Simulation summary

At the BEEF-vdW level, a Pb-on-Al substitution in AlMn (P4/mmm) (1 out of 16) (remark: doubtful: it includes the strain energy of another functional's geometry) shows an energy of substitution of 2.80 eV.